{"compound": "amorphous In-Zn mixed oxide with a molar In-to-Zn ratio of 1:2", "system": "Zn atom (bonded to 5 O at 1.94 to 2.45 Å), pristine, quenched model 3", "method": "HSE06 on r2SCAN geometries", "remark": "such values missed their lab check; a learned potential made the glass", "zinc-67 quadrupolar coupling C_Q [MHz]": -12.5}